First-principles data

Cl on S's site in free-standing monolayer 2H-MoS2 by HSE06 (remark: such sites, shapes and spins missed their lab check) → M_tot (spin only, q = +1) 0.0 Bohr magnetons, d(Cl–Mo) to the nearest neighbour at q = +1 2.45 Å, Cl Bader charge, charge state +1 -0.50 e, M_tot (spin only, q = 0) 1 Bohr magnetons, d(Cl–Mo) to the nearest neighbour at q = 0 2.47 Å, Cl Bader charge, charge state 0 -0.54 e
V_O + 2 H near the a-Al₂O₃/a-InGaZn₄O₇ interface, 1.0 Å into the amorphous InGaZn4O7 from interface 1 by HSE06 (remark: one site in one model) → total spin magnetization in charge state +2 0.00 Bohr magnetons
a-HfO₂/a-InGaZn₄O₇ interface with a nearby oxygen vacancy, 4.3 Å into the amorphous HfO2 from interface 1, at a site bonded to 3 Hf by HSE06 (remark: one site in one model) → total spin magnetization in charge state +2 0.00 Bohr magnetons, R_min(Hf-Hf) across the vacancy (charge +2) 3.52 Å
GaSe (monolayer, freestanding) with O₂ in place of one selenium atom by HSE06 (remark: such sites, shapes and spins missed their lab check) → M_tot (spin only, q = 0) 0.0 Bohr magnetons, M_tot (spin only, q = -1) 1 Bohr magnetons, M_tot (spin only, q = -2) 0.0 Bohr magnetons
interstitial H near the interface of nitrided SiO2 on 4H-SiC(11-20), 1.5 Å into the amorphous SiO2 from interface 2, bonded to 1 N at charge +1, bonded to 1 Si at charge -1 by HSE06 (remark: one site in one model; the defect moves or rebonds away from this site) → total spin magnetization in charge state 0 1 Bohr magnetons, minimum bond length at the H atom (H–H bond), charge state 0 0.753 Å, net atomic charge on the H atom from IAO population analysis, charge state 0 0.00 e, highest Hirshfeld atomic spin density, on Si, q = 0 0.51 Bohr magnetons
Si dangling bond with three C neighbors and an added F atom near the 4H-SiC(0001)/Al₂O₃ interface, 0.9 Å into the 4H-SiC from interface 1, the Si face, (0001), of 4H-SiC against Al2O3 by HSE06 (remark: one site in one model) → total spin magnetization in charge state 0 0.00 Bohr magnetons, d_min of the F atom (bond to Si, q = 0) 1.607 Å, net atomic charge on the F atom from IAO population analysis, charge state 0 -0.49 e
regular Si-Si bond with added 2 H near the interface of SiO2 on Si(001) (model 2), 1.9 Å into the Si from interface 1 by HSE06 (remark: one site in one model) → total spin magnetization in charge state +2 0.00 Bohr magnetons
an O vacancy with 2 N in place of 2 O beside it near the interface of amorphous HfO2 on amorphous In2O3, 2.0 Å into the amorphous HfO2 from interface 1 by HSE06 (remark: one site in one model) → total spin magnetization in charge state +3 1 Bohr magnetons, highest Hirshfeld atomic spin density, on N, q = +3 0.61 Bohr magnetons
a-Al₂O₃/a-SiO₂ interface with a nearby oxygen vacancy, 0.6 Å into the amorphous Al2O3 from interface 1, at a site bonded to 1 Al + 1 Si by HSE06 (remark: one site in one model) → total spin magnetization in charge state +2 0.00 Bohr magnetons, shortest distance between neighboring atoms across the vacancy, Si-Al, charge state +2 4.01 Å
W-vacancy defect in a free-standing WS₂ monolayer (2H, tensile strain εxx = εyy = 4%) by HSE06 (remark: such sites, shapes and spins missed their lab check) → M_tot (spin only, q = 0) 0.0 Bohr magnetons, M_tot (spin only, q = -1) 1 Bohr magnetons, M_tot (spin only, q = -2) 2 Bohr magnetons
interstitial Mo inside the layer in free-standing monolayer 2H-MoTe2 by HSE06 (remark: such sites, shapes and spins missed their lab check) → M_tot (spin only, q = +2) 0.0 Bohr magnetons, M_tot (spin only, q = +1) 1 Bohr magnetons
H interstitial near the interfaces of Hf₀.₅Zr₀.₅O₂ on SiO₂ on Si(001), 2.0 Å into the amorphous Hf0.5Zr0.5O2 from interface 3, the second interface of SiO2 with Hf0.5Zr0.5O2, bonded to 1 O at charge +1, bonded to 1 Hf + 1 Zr at charge -1 by HSE06 (remark: one site in one model; its depth differs with its charge) → total spin magnetization in charge state -1 0.00 Bohr magnetons, d_min of the H atom (bond to Zr, q = -1) 2.006 Å, net atomic charge on the H atom from IAO population analysis, charge state -1 -0.36 e